Calculated properties

When hexagonal CsY2InSe4 [P-6m2] is calculated with r2SCAN + spin-orbit coupling, the SOC-induced valence-band spin splitting is 0.00 meV and the SOC-induced conduction-band spin splitting is 0.00 meV. We ran r2SCAN + spin-orbit coupling on trigonal RaAl2Si2O8 [P-3] and found that its SOC-induced valence-band spin splitting is 0.00 meV, its VB spin-splitting coefficient α is 0.00 eV Å, its SOC-induced conduction-band spin splitting is 0.00 meV and its CB spin-splitting coefficient α is 0.00 eV Å. We ran r2SCAN + spin-orbit coupling on monoclinic Fr2Tl3Br5 [C2/m] and found that its SOC-induced valence-band spin splitting is 0.00 meV, its VB spin-splitting coefficient α is 0.00 eV Å, its SOC-induced conduction-band spin splitting is 0.00 meV and its CB spin-splitting coefficient α is 0.00 eV Å. We ran r2SCAN + spin-orbit coupling on trigonal CaPbMgCl6 [P-31c] and found that its SOC-induced valence-band spin splitting is 0.00 meV, its VB spin-splitting coefficient α is 0.00 eV Å, its SOC-induced conduction-band spin splitting is 0.00 meV and its CB spin-splitting coefficient α is 0.00 eV Å. We ran r2SCAN + spin-orbit coupling on monoclinic AgSnAsSe3 [P21/m] and found that its SOC-induced valence-band spin splitting is 0.00 meV, its VB spin-splitting coefficient α is 0.00 eV Å, its SOC-induced conduction-band spin splitting is 0.00 meV and its CB spin-splitting coefficient α is 0.00 eV Å. We ran r2SCAN + spin-orbit coupling on tetragonal Rb4Hg3Cl10 [I4/mmm] and found that its SOC-induced valence-band spin splitting is 0.00 meV, its VB spin-splitting coefficient α is 0.00 eV Å, its SOC-induced conduction-band spin splitting is 0.00 meV and its CB spin-splitting coefficient α is 0.00 eV Å. We ran r2SCAN + spin-orbit coupling on Fr2AuAs [Cmcm] and found that its SOC-induced valence-band spin splitting is 0.00 meV, its VB spin-splitting coefficient α is 0.00 eV Å, its SOC-induced conduction-band spin splitting is 0.00 meV and its CB spin-splitting coefficient α is 0.00 eV Å. We ran r2SCAN + spin-orbit coupling on CsSb(PO4)2 [R-3] and found that its SOC-induced valence-band spin splitting is 0.00 meV, its VB spin-splitting coefficient α is 0.00 eV Å, its SOC-induced conduction-band spin splitting is 0.00 meV and its CB spin-splitting coefficient α is 0.00 eV Å. When monoclinic C8H14Br2N2O2 [P21/c] is calculated with r2SCAN + spin-orbit coupling, the SOC-induced valence-band spin splitting is 0.00 meV, the VB spin-splitting coefficient α is 0.00 eV Å, the SOC-induced conduction-band spin splitting is 0.00 meV and the CB spin-splitting coefficient α is 0.00 eV Å. We ran r2SCAN + spin-orbit coupling on triclinic C7H15N3O6 [P1] and found that its SOC-induced valence-band spin splitting is 0.00 meV and its SOC-induced conduction-band spin splitting is 0.00 meV. When monoclinic Cs4B2S5 [Cm] is calculated with r2SCAN + spin-orbit coupling, the SOC-induced valence-band spin splitting is 5 meV and the SOC-induced conduction-band spin splitting is 0.00 meV. When rhombohedral TeO3 [R-3c] is calculated with r2SCAN + spin-orbit coupling, the SOC-induced valence-band spin splitting is 0.00 meV, the VB spin-splitting coefficient α is 0.00 eV Å, the SOC-induced conduction-band spin splitting is 0.00 meV and the CB spin-splitting coefficient α is 0.00 eV Å. We ran r2SCAN + spin-orbit coupling on orthorhombic KF3 [P212121] and found that its SOC-induced valence-band spin splitting is 0.00 meV and its SOC-induced conduction-band spin splitting is 0.00 meV. We ran r2SCAN + spin-orbit coupling on monoclinic HgHI [C2] and found that its SOC-induced valence-band spin splitting is 35 meV, its VB spin-splitting coefficient α is 0.23 eV Å, its SOC-induced conduction-band spin splitting is 54 meV and its CB spin-splitting coefficient α is 0.66 eV Å. When rhombohedral AgTaWO6 [R3] is calculated with r2SCAN + spin-orbit coupling, the SOC-induced valence-band spin splitting is 25 meV, the conduction-band split-off energy is 0.48 eV, the SOC-induced conduction-band spin splitting is 32 meV and the CB spin-splitting coefficient α is 0.34 eV Å. When orthorhombic Ca(OH)F [Pmn21] is calculated with r2SCAN + spin-orbit coupling, the SOC-induced valence-band spin splitting is 0.00 meV and the SOC-induced conduction-band spin splitting is 0.00 meV. We ran r2SCAN + spin-orbit coupling on cubic CoSbTe [P213] and found that its SOC-induced valence-band spin splitting is 11 meV and its SOC-induced conduction-band spin splitting is 4 meV. When triclinic C10H10Cl2N2O [P-1] is calculated with r2SCAN + spin-orbit coupling, the SOC-induced valence-band spin splitting is 0.00 meV, the VB spin-splitting coefficient α is 0.00 eV Å, the SOC-induced conduction-band spin splitting is 0.00 meV and the CB spin-splitting coefficient α is 0.00 eV Å. We ran r2SCAN + spin-orbit coupling on orthorhombic RbYbI3 [Pnma] and found that its SOC-induced valence-band spin splitting is 0.00 meV, its VB spin-splitting coefficient α is 0.00 eV Å, its SOC-induced conduction-band spin splitting is 0.00 meV and its CB spin-splitting coefficient α is 0.00 eV Å. We ran r2SCAN + spin-orbit coupling on hexagonal FrAs4O6At [P6/mmm] and found that its SOC-induced valence-band spin splitting is 0.00 meV, its VB spin-splitting coefficient α is 0.00 eV Å, its SOC-induced conduction-band spin splitting is 0.00 meV and its CB spin-splitting coefficient α is 0.00 eV Å. When Ba2OClF [P3m1] is calculated with r2SCAN + spin-orbit coupling, the SOC-induced valence-band spin splitting is 5 meV, the VB spin-splitting coefficient α is 0.08 eV Å and the SOC-induced conduction-band spin splitting is 0.00 meV. When trigonal Nb3SBr7 [P3m1] is calculated with r2SCAN + spin-orbit coupling, the SOC-induced valence-band spin splitting is 3 meV, the SOC-induced conduction-band spin splitting is 5 meV and the CB spin-splitting coefficient α is 0.06 eV Å. We ran r2SCAN + spin-orbit coupling on monoclinic ICl [P21/c] and found that its SOC-induced valence-band spin splitting is 0.00 meV, its VB spin-splitting coefficient α is 0.00 eV Å, its SOC-induced conduction-band spin splitting is 0.00 meV and its CB spin-splitting coefficient α is 0.00 eV Å. When orthorhombic Pb3O2(OH)Cl [Pmc21] is calculated with r2SCAN + spin-orbit coupling, the SOC-induced valence-band spin splitting is 9 meV, the SOC-induced conduction-band spin splitting is 7 meV and the CB spin-splitting coefficient α is 0.19 eV Å.